DFT-PBE predicts that LuO3Y [R3c, rhombohedral] (-0.75% uniaxial strain along [11-20]) (remark: doubtful: it includes the strain energy of another functional's geometry) has a strain-induced change in total energy of 1.225 meV/atom.

DFT-PBE predicts that ordered GaTe0.5S0.5 [Ima2, orthorhombic] (+1.5% biaxial strain in the (001) plane) has a strain-induced change in total energy of 1.545 meV/atom and a mean in-plane stress (negative in compression) of 0.635 GPa.

DFT-PBE gives theta-Al2O3 (+4.5% uniaxial strain along [010]) a strain-induced change in total energy of 18.09 meV/atom and a uniaxial normal stress (compression negative) of 13.02 GPa.

CHGNet 0.3.0 (machine-learned potential) gives AlGaSe8V2 [C2, monoclinic] (+1.5% biaxial strain in the (001) plane) a strain-induced change in total energy of 0.647 meV/atom and a mean in-plane stress (negative in compression) of 0.246 GPa.

DFT (r2SCAN) predicts that cubic NaO3Ta (+3% uniaxial strain along [001]) has a strain-induced change in total energy of 13.96 meV/atom and a uniaxial normal stress (compression negative) of 11.91 GPa.

revTPSS gives In2GaPSb2 [I-4m2] (+2% uniaxial strain along [001]) a strain-induced change in total energy of 1.649 meV/atom and a uniaxial normal stress (compression negative) of 1.009 GPa.

DFT-PBEsol predicts that Cd7HgS6Te2 [P3m1, trigonal] (-1% biaxial strain in the (0001) plane) has a strain-induced change in total energy of 1.771 meV/atom and a mean in-plane stress (negative in compression) of -0.913 GPa.

EAM (force field) gives L12 Fe3Ni [Pm-3m, cubic] (+1% uniaxial strain along [001]) a strain-induced change in total energy of 0.285 meV/atom and a uniaxial normal stress (compression negative) of 0.916 GPa.

PBE+D3(BJ) predicts that HfS2Se6Zr3 [Pm, monoclinic] (+1.5% uniaxial strain along [010]) has a strain-induced change in total energy of 1.820 meV/atom and a uniaxial normal stress (compression negative) of 1.651 GPa.

DFT (r2SCAN) predicts that NaBiTi2O6 [R3] (-0.8% uniaxial strain along [0001]) has a strain-induced change in total energy of 0.395 meV/atom and a uniaxial normal stress (compression negative) of -1.357 GPa.

PET-OMat-S (machine-learned potential) gives O4VW [Cmmm, orthorhombic] (-0.5% uniaxial strain along [010]) (remark: doubtful: it relaxed to a cell whose proportions differ from the given one's by over 8%) a strain-induced change in total energy of 0.265 meV/atom and a uniaxial normal stress (compression negative) of -1.485 GPa.

MACE-MPA-0 (machine-learned potential) gives As2O5 [Fdd2, orthorhombic] (+1.2% biaxial strain in the (100) plane) a strain-induced change in total energy of 0.569 meV/atom and a mean in-plane stress (negative in compression) of 0.444 GPa.

modified Tersoff (force field) predicts that hexagonal diamond Si [P63/mmc] (+1% uniaxial strain along [1-100]) has a strain-induced change in total energy of 1.097 meV/atom and a uniaxial normal stress (compression negative) of 1.746 GPa.

MACE-MPA-0 (machine-learned potential) predicts that CrLaO3 [R-3c, rhombohedral] (+1.5% uniaxial strain along [0001], other dimensions held) has a strain-induced change in total energy of 2.001 meV/atom and a uniaxial normal stress (compression negative) of 3.448 GPa.

DFT-PBEsol predicts that ordered Sn0.25Si0.75C [P-43m, cubic] (+1% uniaxial strain along [111]) has a strain-induced change in total energy of 1.511 meV/atom and a uniaxial normal stress (compression negative) of 4.246 GPa.

MACE-MPA-0 (machine-learned potential) predicts that Nb2AlC MAX phase [P63/mmc] (-3% biaxial strain in the (11-20) plane) has a strain-induced change in total energy of 23.39 meV/atom and a mean in-plane stress (negative in compression) of -8.794 GPa.

PET-OMat-S (machine-learned potential) predicts that Au5Sb [R32, rhombohedral] (+1.6% biaxial strain in the (0001) plane, other dimensions held) has a strain-induced change in total energy of 6.905 meV/atom and a mean in-plane stress (negative in compression) of 3.413 GPa.

PET-OMAD-S (machine-learned potential) predicts that ordered SnS0.5Se0.5 [R-3m, rhombohedral] (-1% biaxial strain in the (10-10) plane) has a strain-induced change in total energy of 0.995 meV/atom and a mean in-plane stress (negative in compression) of -0.615 GPa.

MACE-MPA-0+D3(BJ) (machine-learned potential) predicts that GaIn3SSe3 [P3m1, trigonal] (+2.25% biaxial strain in the (0001) plane) has a strain-induced change in total energy of 8.114 meV/atom and a mean in-plane stress (negative in compression) of 1.950 GPa.

PET-OMat-S (machine-learned potential) predicts that AlCoMnSi [F-43m, cubic] (-0.75% uniaxial strain along [111]) has a strain-induced change in total energy of 0.549 meV/atom and a uniaxial normal stress (compression negative) of -2.136 GPa.

PET-MAD-S 1.6 (machine-learned potential) gives ordered Ga0.5Al0.5 [P-3m1, trigonal] (+3.6% biaxial strain in the (0001) plane, other dimensions held) a strain-induced change in total energy of 17.53 meV/atom and a mean in-plane stress (negative in compression) of 4.266 GPa.

PET-OMAD-S (machine-learned potential) predicts that Sn5Sb [Cm] (+2.25% shear strain between [010] and [100]) has a strain-induced change in total energy of 0.603 meV/atom and a stress in shear of 0.330 GPa.

DFT (r2SCAN) gives ordered InSb0.25P0.75 [P-43m, cubic] (+4.5% biaxial strain in the (001) plane) a strain-induced change in total energy of 26.49 meV/atom and a mean in-plane stress (negative in compression) of 3.216 GPa.

DFT-PBEsol predicts that O6SnSr2Zr [I4/m, tetragonal] (+1.5% biaxial strain in the (100) plane) has a strain-induced change in total energy of 5.455 meV/atom and a mean in-plane stress (negative in compression) of 4.383 GPa.

Stillinger-Weber (force field) predicts that Cd3ZnSe4 [Pm] (+2.4% uniaxial strain along [100]) has a strain-induced change in total energy of 4.250 meV/atom and a uniaxial normal stress (compression negative) of 2.154 GPa.

PET-OMat-S (machine-learned potential) gives Pt4Ni4Pd3Si5 [Pm] (+1.5% shear strain between [010] and [001]) a strain-induced change in total energy of 0.637 meV/atom and a stress in shear of 0.968 GPa.

MACE-MPA-0 (machine-learned potential) gives Cs2BrI [P4/mmm] (-1.5% biaxial strain in the (001) plane) a strain-induced change in total energy of 1.664 meV/atom and a mean in-plane stress (negative in compression) of -0.394 GPa.

rigid-ion Morse (force field) gives O4SiZr [I4_1/amd, tetragonal] (-0.75% uniaxial strain along [001]) a strain-induced change in total energy of 0.782 meV/atom and a uniaxial normal stress (compression negative) of -3.080 GPa.

PET-OMAD-S (machine-learned potential) predicts that Cu3Ni2 [C2/m, monoclinic] (-4.5% biaxial strain in the (001) plane) has a strain-induced change in total energy of 38.81 meV/atom and a mean in-plane stress (negative in compression) of -13.65 GPa.

Stillinger-Weber (force field) predicts that a nanosheet of ordered W0.5Mo0.5S2 (-0.5% biaxial strain in its plane) has a strain-induced change in total energy of 0.641 meV/atom and an average in-plane stress (tensile positive) of -0.742 N/m.

PET-OMat-S+D3(BJ) (machine-learned potential) gives B2Be3O6 [P4_2/mnm, tetragonal] (-3% uniaxial strain along [100], other dimensions held) a strain-induced change in total energy of 6.721 meV/atom and a uniaxial normal stress (compression negative) of -10.49 GPa.

DFT-PBE gives Cr3P [I-4, tetragonal] (+0.5% biaxial strain in the (001) plane) (remark: doubtful) a strain-induced change in total energy of 0.804 meV/atom and a mean in-plane stress (negative in compression) of 2.111 GPa.